Zr6AlCrO2 [Amm2], at 2 GPa
functional: PBEsol+DMFT
long-time d-shell moment in the paramagnet (maximum over sites): 0.679 Bohr magnetons
maximum equal-time d-shell moment: 2.224 Bohr magnetons
QP mass enhancement: 1.157

YAg2Pb2 [I4/mmm]
functional: DFT-PBEsol
bulk modulus: 66 GPa